With r²SCAN on HSE06 geometries, we obtain for the (C_O + Y_Zr) complex in monoclinic ZrO2 (charge +2, spin 1/2, on the O site with 3 Zr at a mean 2.09 Å, about C1 symmetry, nucleus: Zr with 7 O at 2.10 to 2.23 Å, 2.93 Å from the atom with the most spin) (remark: the isotropic part lacks core polarization; in a test radical the isotropic part was over 25% off the all-electron value) an axial hyperfine parameter b of ⁹¹Zr (defined by A∥ = a + 2b) of -2.15 MHz.